Simulation summary

formula, system, method, remark, result
otherwise H-covered Si(001)-(2×1) with SB steps (rebonded), "reaction NH3(g) → NH2* + H* (dissociative adsorption) at two neighbouring rebonded atoms at a step's foot (bare Si and bare Si), slab model with a 4.73 nm² lateral cell", r2SCAN+rVV10, -, "zero-point vibrational energy (ZPVE) correction to the barrier height, measured from the adsorbed state -0.18 eV; zero-point energy correction to the transition-state energy relative to the separated reactants -0.04 eV; change in zero-point energy on adsorption, before reaction 0.13 eV; ZPE(product) − ZPE(separated reactants) -0.01 eV"
a-SiO₂ (4.1 OH/nm²), "etch step (*O)3SiF + PF5(g) → (*O)2SiF2 + *OPF4 (PF5 breaking the Si-O back bond), at the silicon atom that originally has one 1.56 Å Si-F bond and 1.61, 1.62 and 1.63 Å Si-O bonds, losing the 1.61 Å bond, 1.45 nm² per cell", r2SCAN+rVV10, "one patch of a glass that a learned potential made; one site of one small amorphous model; the surface is metastable, as it has a lower form", "ZPE correction to E_a (adsorbed state → TS) 0.01 eV; ZPE correction to the transition-state energy relative to the separated reactants 0.03 eV; change in zero-point energy upon adsorption, before reaction 0.02 eV; ZPE correction to ΔE_rxn (product relative to separated reactants) 0.02 eV"